compound  symmetry  case  theory  remark  result
double perovskite Ba2CdO6W  -  substitutional Ga impurity at the Cd site, 1 in every 4 substituted  GGA-PBEsol  doubtful  energy of substitution 0.43 eV
La2NiAl4Ge2  I4/mmm  (100) surface, 4.2 Å film  PET-OMat-S (machine-learned potential)  -  surface energy 1.04 J m-2
As2Nb  C2/m, monoclinic  substitutional Ga impurity at the As site (8-fold site), 1 in every 24 substituted  PET-OMAD-S (machine-learned potential)  -  energy of substitution 1.16 eV
Al4Ta2Zr  I4/mmm, tetragonal  (101) slab, 12.6 Å thin film  HSE  -  calculated E_gap 0.00 eV
MoPd4W  P4/mmm, tetragonal  (101) slab, 10.6 Å thin film  r2SCAN+SOC  -  mean density of states in a window of roughly ±0.2 eV centred on EF 0.728 states/eV per atom
Ca4CuGa  I422, tetragonal  -  HSE  -  mean density of states in a window of roughly ±0.4 eV centred on EF 0.693 states/eV per atom
KO2Tl  R-3m, rhombohedral  substitutional Cd impurity at the Tl site, 1 in every 13 substituted  PBE0  -  calculated largest energy gap near the Fermi level 1.486 eV; calculated HOMO-LUMO gap 1.246 eV; total spin moment ms of the cell 1 μ_B; maximum spin magnetic moment on a single atom 0.139 μ_B
CsTbS2  R-3m  (11-20) surface, 4.1 Å film  GGA-PBEsol  -  IP 3.67 eV
Ni3Si4  R-3m, rhombohedral  (11-20) slab, 5.4 Å thin film  r²SCAN  -  surface energy 1.73 J m-2
CHf6N  P-31c, trigonal  substitutional Zr impurity at the Hf site, 1 in every 24 substituted  GGA-PBEsol  -  mean density of states in a window of roughly ±0.4 eV centred on EF 0.747 states/eV per atom
I2La2Sn  P-3m1, trigonal  -  LAK  -  hole effective mass mh* harmonically averaged over directions 0.697 m_e
RuSe2  C2/m, monoclinic  atomically thin sheet, 1 layer thick  SevenNet-0 (machine-learned potential)  doubtful: it includes the strain energy of another functional's geometry  ΔEf -0.33 eV/atom
Ca2CrNbO6  P21/c, monoclinic  (010) slab, 11.0 Å thin film  HSE  not the ground state  maximum spin magnetic moment on a single atom 2.557 μ_B
GeSiSn2  Ama2, orthorhombic  neutral antisite Si on the Ge sublattice, 32 atoms per supercell, pure elements as reference  GGA-PBEsol  -  formation enthalpy 0.17 eV
Cl6KNa2Y  R-3, rhombohedral  -  GGA-PBEsol  -  ΘD (elastic) 209.3 K
Ag8Ni  I4/mmm, tetragonal  -  r²SCAN  -  lattice constant a 8.612 Å; cell parameter along the c axis 4.000 Å
RbSb  P21/c  (010) surface, 17.9 Å film  GGA-PBEsol  -  surface energy 0.35 J m-2
NiPTa  Pnma, orthorhombic  (010) slab, 7.1 Å thin film  HISS+SOC  -  vacuum work function 4.54 eV
Ge4HfNi2Zr  P4mm, tetragonal  substitutional Pt impurity at the Ni site, 1 in every 8 substituted  GAM  -  energy of substitution -0.02 eV
Al6Sc2Y  P6/mmm, hexagonal  -  GGA-PBEsol  -  average volume per atom 18.9 Å³ per atom
As2CuPd7  I4/mmm, tetragonal  (100) slab, 4.0 Å thin film  HSE  -  calculated E_gap 0.00 eV
Bi2Ge2Te5  R3m, rhombohedral  substitutional Mg impurity at the Bi site (site 1 of 2), 25% Mg substitution  optB86b-vdW  -  calculated HOMO-LUMO gap 0.000 eV
Ge2Ru2Yb  I4/mmm, tetragonal  -  AM05  -  mean density of states in a window of roughly ±0.4 eV centred on EF 0.517 states/eV per atom
Y8C3NSe4  R-3m  -  DFT-LDA  -  mean density of states in a window of roughly ±0.4 eV centred on EF 0.174 states/eV per atom